First-principles data

1. wurtzite gallium(III) nitride (space group P63mc), gallium–nitrogen divacancy, charge -1, spin 1/2, about C1 symmetry, nucleus: Ga with 4 N at 1.95 Å, 3.49 Å from the atom with the most spin: DD-PBE0 on HSE06 geometries (remark: the isotropic part lacks core polarization) ⁶⁹Ga isotropic hyperfine coupling -7.56 MHz, b(⁶⁹Ga) (axial hf term, A∥ = a + 2b) 0.47 MHz